DFT (r2SCAN) gives a Zn atom (bonded to 4 O; 3.04 Å from the defect) at interstitial H (charge -1; as H on metal; nearest metals In at 1.7 Å, Zn at 3.0 Å, Ga at 3.2 Å, Zn at 3.4 Å and Zn at 3.5 Å) in amorphous InGaZnO4 (cooled at 270 K/ps) (remark: such values missed their lab check; a learned potential made the glass; usually not the lowest form at this charge) a quadrupole coupling C_Q of ⁶⁷Zn of -19.8 MHz and a field-gradient asymmetry η of 0.76.